First-principles data

When VMoSe5 in I4mm is calculated with PBEsol, the energy of formation is 0.0 eV per atom.
When NiIn2O4 in I4/mmm is calculated with PET-OMat-S (machine-learned potential) (remark: without LO-TO splitting), the top optical phonon is 724 cm⁻¹.
We ran PET-OMat-S (machine-learned potential) on a nanosheet of Ti2N2FBr (remark: without LO-TO splitting) and found that its top optical phonon is 619 cm⁻¹.
When Lu2GaAlO6 in C2/m is calculated with MACE-MPA-0 (machine-learned potential), the lowest optical phonon at the zone centre (negative if imaginary) is -137.9 cm⁻¹.
When VGeSi in Fdd2 (uniaxial [100] strain of +0.75%) is calculated with PBEsol, the volume is 13 Å³ per atom.
When Ga3AlO6 in R3 (+3% (0001) biaxial strain) is calculated with PET-OMat-S (machine-learned potential), the energy relative to the unstrained cell is 23.03 meV/atom and the mean in-plane stress, positive in tension is 12.24 GPa.
We ran PET-MAD-S 1.6 (machine-learned potential) on Li6MoO6 in R-3 and found that its shear modulus (Hill average) is 51.28 GPa, its Young's modulus (Hill average) is 130.2 GPa, its elastic constant C11 is 150.8 GPa, its elastic constant C12 is 70.58 GPa, its elastic constant C13 is 60.75 GPa and its elastic constant C33 is 161.1 GPa.
When ZnTiO3 in R-3c is calculated with optB88-vdW (remark: doubtful), the mean electron mass is 1.10 electron masses.
We ran AM05 on GeBiAsTe4 in I-4m2 (on the lattice of GeBiSbTe4) (remark: doubtful) and found that its density of states within about 0.2 eV of the Fermi level is 0.358 states/eV per atom.
When Na2MnV3O8 in R3 is calculated with LAK (remark: not the ground state), the computed band gap is 0.4 eV.
When spinel CdY2Se4 in Fd-3m (+2.25% shear strain between [110] and [001]) is calculated with GLLB-SC, the hole mass (harmonic mean over directions) is 0.460 m_e.
When Sr2MnCoO6 in P4/mmm is calculated with PET-OMat-S (machine-learned potential), the volume is 12 Å³ per atom.
We ran RPBE on otavite (CdCO3) (+3% (0001) biaxial strain) and found that its hole mass (harmonic mean over directions) is 2.041 m_e, its energy relative to the unstrained cell is 9.677 meV/atom and its mean in-plane stress, positive in tension is 4.035 GPa.
When CsRbCa2I6 in P4/mmm is calculated with PET-OMat-S+D3(BJ) (machine-learned potential), the elastic constant C44 is 6.03 GPa.
We ran PBE on WO3 in Cmcm (uniaxial [100] strain of -2%) and found that its mean electron mass is 0.37 electron masses. Experiment gives unstrained WO3 (P21/c) an electron mass of 0.9 m_e (298 K, approximate value).
When a nanosheet of Al2SeS is calculated with r2SCAN, the ionization potential is 6.2 eV.